At the rev-vdW-DF2 level, tricarbonyl(1,3-cyclohexadiene)ruthenium adsorbed on bare Cu(111) (molecularly adsorbed at 1.14 per nm²) (remark: at best metastable, as a reacted form is lower in r2SCAN+rVV10) shows a shortest bond from adsorbate C to surface Cu of 1.98 Å.